Computed values

HSE06 predicts that a P vacancy near the Al2O3/In-terminated InP(001) interface (2.0 Å into the InP from interface 1, the upper cation-terminated (001) face of InP against Al2O3) (remark: one site in one model; shallow levels aren't counted; includes a wider rearrangement of the stack) has an equilibrium charge state with EF = E_VBM of InP of 1 e and a stable charge state for the Fermi level at the InP conduction band minimum of -1 e.